Simulation summary

crystal	space group	system	functional	DOS within ~0.2 eV of EF [states/eV per atom]
Mo₂As₃ (001)	P2₁/m	8.6 Å film	HSE06	0.402
Ni₃Y₂ (110)	Cmce	4.4 Å film	HSE06	0.398